compound	space group	system	functional	remark	lowest principal value of the elastic dipole (positive if it expands the crystal) (charge +1, Fermi level at the valence band top) [eV]	middle principal value of the elastic dipole (positive if it expands the crystal) (charge +1, Fermi level at the valence band top) [eV]	highest principal value of the elastic dipole (positive if it expands the crystal) (charge +1, Fermi level at the valence band top) [eV]
hexagonal La2O3	P-3m1	interstitial Au, in the lowest form on its migration path	r2SCAN meta-GGA	a rival form or path lies close; not checked against measurements	12.6	14.4	31.0